Nd3InS6 (Pnnm, no. 58) by DFT-r2SCAN => ν of the strongest IR band 195 cm^-1, intensity of the strongest IR band 1204 km/mol, combined IR intensity of all vibrational modes 5281 km/mol, highest LO frequency of the IR-active modes 388 cm^-1
Li3Sr2C6O6N6F (P63/m) by DFT-r2SCAN => ν of the strongest IR band 1454 cm^-1, intensity of the strongest IR band 6668 km/mol, combined IR intensity of all vibrational modes 16364 km/mol, highest LO frequency of the IR-active modes 1593 cm^-1
cubic sodium tungstate by DFT-r2SCAN => ν of the strongest IR band 833 cm^-1, intensity of the strongest IR band 1774 km/mol, combined IR intensity of all vibrational modes 2547 km/mol, highest LO frequency of the IR-active modes 905 cm^-1
K2MnP2S6 (P21/c, no. 14) by r2SCAN+rVV10 and HSE06 => ν of the strongest IR band 596 cm^-1, intensity of the strongest IR band 798 km/mol, combined IR intensity of all vibrational modes 2933 km/mol, highest LO frequency of the IR-active modes 643 cm^-1
MgNiO2 (P4/mmm) by PBEsol+U => ν of the strongest IR band 390 cm^-1, intensity of the strongest IR band 1449 km/mol, combined IR intensity of all vibrational modes 2295 km/mol, highest LO frequency of the IR-active modes 634 cm^-1
Ba(N3)2 (P21/m) by DFT-r2SCAN => ν of the strongest IR band 2152 cm^-1, intensity of the strongest IR band 2398 km/mol, combined IR intensity of all vibrational modes 4277 km/mol, highest LO frequency of the IR-active modes 2240 cm^-1
TiFeRuGe (F-43m) by DFT-r2SCAN => ν of the strongest IR band 267 cm^-1, intensity of the strongest IR band 3041 km/mol, combined IR intensity of all vibrational modes 4992 km/mol, highest LO frequency of the IR-active modes 350 cm^-1
CsOH (Pnma) by DFT-r2SCAN => ν of the strongest IR band 3595 cm^-1, intensity of the strongest IR band 182 km/mol, combined IR intensity of all vibrational modes 888 km/mol, highest LO frequency of the IR-active modes 3631 cm^-1
tetragonal Ruddlesden–Popper Ca3Mn2O7 by r2SCAN+U and PBEsol+U => ν of the strongest IR band 607 cm^-1, intensity of the strongest IR band 7051 km/mol, combined IR intensity of all vibrational modes 19643 km/mol, highest LO frequency of the IR-active modes 805 cm^-1
Er2Cu(SO4)2(TeO3)2 (P-1, no. 2) by r2SCAN and HSE06 => ν of the strongest IR band 1187 cm^-1, intensity of the strongest IR band 2358 km/mol, combined IR intensity of all vibrational modes 14463 km/mol, highest LO frequency of the IR-active modes 1252 cm^-1
Ba2BiFeS5 (Pnma, no. 62) by r2SCAN+rVV10 and HSE06 => ν of the strongest IR band 283 cm^-1, intensity of the strongest IR band 347 km/mol, combined IR intensity of all vibrational modes 3317 km/mol, highest LO frequency of the IR-active modes 403 cm^-1
ZnGa2GeN4 (I-42m, no. 121) by DFT-r2SCAN => ν of the strongest IR band 581 cm^-1, intensity of the strongest IR band 2420 km/mol, combined IR intensity of all vibrational modes 7047 km/mol, highest LO frequency of the IR-active modes 785 cm^-1
10H-zinc sulfide by DFT-r2SCAN => ν of the strongest IR band 273 cm^-1, intensity of the strongest IR band 352 km/mol, combined IR intensity of all vibrational modes 536 km/mol, highest LO frequency of the IR-active modes 342 cm^-1 [expt.: ZnS (cubic, F-43m): zone-centre LO phonon 349 cm⁻¹]
full-Heusler Sr2AuBi by r2SCAN+rVV10 and r2SCAN => ν of the strongest IR band 102 cm^-1, intensity of the strongest IR band 767 km/mol, combined IR intensity of all vibrational modes 774 km/mol, highest LO frequency of the IR-active modes 123 cm^-1
CaLa2Te4 (I-42d) by r2SCAN+rVV10 and r2SCAN => ν of the strongest IR band 103 cm^-1, intensity of the strongest IR band 422 km/mol, combined IR intensity of all vibrational modes 1974 km/mol, highest LO frequency of the IR-active modes 190 cm^-1
LaPS4 (I41/acd, no. 142) by r2SCAN+rVV10 and r2SCAN => ν of the strongest IR band 558 cm^-1, intensity of the strongest IR band 757 km/mol, combined IR intensity of all vibrational modes 2214 km/mol, highest LO frequency of the IR-active modes 584 cm^-1